DFT results

1. α-cristobalite SiO2(101) with 4.9 single silanols per nm², band of the bend of OH bonded to Si (mixed with the Si-O stretch of OH bonded to Si; motion of the slab's own bonds; the lower in wavenumber of 2 such; 4 modes per cell) at the reacting site after the step O-H* + MoOCl4 → O-MoOCl3* + HCl, 1.6 nm² cell: r2SCAN+rVV10 (remark: such values missed their lab check in r2SCAN+rVV10; the product may have lower forms) harmonic wavenumber of the lowest mode in the band 865 cm-1, highest harmonic frequency in the band 906 cm-1, ω_harm for an E-field along the surface normal 902 cm-1, IR frequency in the harmonic approximation, with the E-field along the surface 881 cm-1
2. amorphous phase of In-Ga-Zn-O with 1:1:4 cation stoichiometry, O atom (neighbours Ga at 1.81 Å (which has 4 O), Ga at 1.85 Å (4 O), In at 2.52 Å (6 O); 2.66 Å from the defect) at interstitial H (charge -1; as H on metal; nearest metals Zn at 1.6 Å, Ga at 2.2 Å, Ga at 2.6 Å, Ga at 3.0 Å and Zn at 3.1 Å): r2SCAN ΔSCF (remark: not checked against measurements; a learned potential made the glass; usually not the lowest form at this charge; includes a lasting rearrangement of the glass; without the cell's charged background, about 0.2 eV higher per unit of positive charge) O 1s core-level shift (CLS) from the mean O binding energy in the pristine film -0.41 eV
3. ordered Ga0.25Al0.75P [P-43m], zinc replacing gallium, ordered alloy: r²SCAN Bader charge of the Zn atom in charge state -1 0.66 e
4. conversion of S(O)2(OH)(OOH) and GeH(OH)2(SiH3) to H2SO4 and GeH(OH)2(OSiH3) in an aqueous medium, solutes in molecular (undissociated) form, 1 M in pure water, implicit solvation only: LC-ωPBE-D3(BJ)/SMD//B3LYP-D4 (remark: checked against only a few measurements) Gibbs free energy of reaction at 25 °C -474.7 kJ mol⁻¹
5. wurtzite AlN with Zn on 16.7% of the cation sites and Zr on 16.7% of the cation sites, (0001) film at +2% biaxial strain, one quasi-random Al32Zn8Zr8N48 cell, lowest unconstrained path found for polarization reversal in 48 formula units: r²SCAN (remark: not checked against measurements) polarization switching barrier 60.2 meV per formula unit
6. decomposition of Si2Cl6* to SiCl2SiCl3* + Cl* over silicon-terminated C54 TiSi2(111) with additional preadsorbed silicon (8.8 atoms/nm²), 1.36 nm² of surface per periodic cell: harmonic transition-state theory on RPBE//rev-vdW-DF2 (remark: DFT didn't follow the whole path) log10 of the reverse rate constant in s⁻¹ at 300 °C, per site at unit coverages -0.2, log10 of the reactive uptake coefficient per gas-surface collision at T = 300 °C -16.9
7. bond-breaking step HCOOH* → COOH* + hydrogen adatom on ruthenium (10-15) with a preadsorbed CO density of 8.9 nm⁻², 1.35 nm² of surface per periodic cell: rev-vdW-DF2 (remark: this method missed its lab check on clean surfaces' barriers; the barrier may be too high, as the path starts above the reactants' lowest state; the layer rearranges into a higher form than its reference, and a lower one may exist; the search may have missed a lower arrangement of the layer; any barrier to entering the layer is left out) apparent activation energy relative to the gas-phase reactant -0.35 eV
8. CH2 adsorbed on Mo(321) precovered with 7.2 CH3 per nm², 1.11 nm² cell: rev-vdW-DF2 (remark: this method missed its lab check on clean surfaces; the search may have missed a lower arrangement of the layer) formation energy referenced to gas-phase CH4 and H2 0.34 eV, ΔΔE_ads vs. clean surface (positive = weaker binding) 0.01 eV
9. amorphous Al2O3 with a surface fluorine density of 7.2 nm⁻², C atom (bonded to H and 2 C) of intact adsorbed hexafluoroacetylacetone (enol), θ = 0.90 nm⁻²: HSE06 ΔSCF on r2SCAN+rVV10 geometries (remark: its lab check passed, but had no case like this; one small patch, and a learned potential made the glass; the surface is metastable, as it has a lower form; less sure, as electrons probably drifted into a level that the hole pulls down) C 1s BE (vs. E_vac of the adsorbate-free surface, one-point calibration to experiment) 292.01 eV
10. H12Si108 model of a-Si:H with 10% H, reaction Si-H + H2S → Si-SH + H2 of one molecule with one Si-H bond, at a representative 1.49 Å bond whose attacked Si binds 2 H and 2 Si and whose leaving H binds 1 Si: r2SCAN+rVV10 (remark: not checked against measurements; a learned potential made the glass; some cells of the glass have a lower form) energy of the molecular precursor state relative to the gas-phase molecule plus the empty glass 0.20 eV
11. 4H-SiC [P63mc], Si on C's site next to interstitial F, on the hexagonal site of C, net spin 0 μB at charge +1 and 1 μB at charge 0, in a metastable form at charge +1: HISS + one-dimensional multiphonon theory with HSE06 coupling (remark: one charge is never the lowest (negative U); one vibration describes it poorly; from an extrapolated curve; other routes probably dominate; near or past the s-wave limit, so it only shows fast capture; such values missed their lab check badly, and real capture can be far faster) direct multiphonon electron capture cross-section at 300 K, charge state +1 9e-13 cm²
12. rutile (titanium(IV) oxide), palladium replacing titanium, charge +2, spin 1, about Cs symmetry, nucleus: Ti with 6 O at 1.81 to 2.14 Å, 2.14 Å from the atom with the most spin: PBEsol on HSE06 geometries (remark: hardly checked against measurements for such a metal; a lower, rearranged state exists) isotropic hyperfine parameter a for ⁴⁷Ti 1.87 MHz, ⁴⁷Ti anisotropic hyperfine coupling b (A∥ = a + 2b) -0.03 MHz
13. gas-phase dissociative ionization e⁻ + Mg(EtCp)(OH) → Mg(OH) + EtCp⁺ + 2 e⁻: B2GP-PLYP-D3(BJ)//ωB97X-D3(BJ) (remark: not checked against measurements; a ground state's spin is unsure) thermochemical onset at 0 K 11.26 eV
14. an Al vacancy near the interface of pseudomorphic Al0.5Ga0.5N on GaN(0001), 1.6 Å into the Al0.5Ga0.5N from interface 1, the Ga face, (0001), of GaN against Al0.5Ga0.5N, at a site bonded to 4 N, Fermi level at the VBM of GaN, against fcc Al: HSE06 (remark: one site in one model; the defect moves or rebonds away from this site; a hybrid's energy for a metal is a doubtful reference; not checked against measurements) defect formation energy E_f for q = +4 7.06 eV, defect formation energy E_f for q = +3 7.04 eV
15. TiAl (titanium monoaluminide) [P4/mmm], argon interstitial, ground-state site, Ar next to 1 Al and 4 Ti, Al displaced from lattice positions, reference Ar(g): RPBE on rescaled r2SCAN geometries (remark: not checked against measurements; run without spin, though r2SCAN would give the crystal moments) energy of solution ΔE_sol (ZPE not included) 8.59 eV, energy of solution corrected for zero-point vibrations using r2SCAN frequencies 8.64 eV
16. amorphous InGaZnO4, O atom (bonded to 2 In, 1 Ga and 1 Zn; 2.82 Å from the defect) at an O vacancy holding one H (charge -1; as H on metal; the missing O was bonded to 1 In, 1 Ga and 1 Zn; nearest metals Zn at 1.7 Å, In at 1.9 Å, Ga at 2.3 Å, Ga at 2.6 Å and Ga at 3.1 Å): r²SCAN (remark: not checked against measurements; a learned potential made the glass; it may ionize in a larger cell; metals trap two of the electrons, and in HSE06 such forms are almost never as stable as charge +1; without the cell's charged background, about 0.2 eV higher per unit of positive charge; with the core hole its sign may differ) O 1s XPS binding energy shift (initial-state approximation) referenced to the mean of all O sites in the defect-free film -0.21 eV, initial-state O 1s core-level binding energy shift relative to the same atom in the defect-free structure 0.10 eV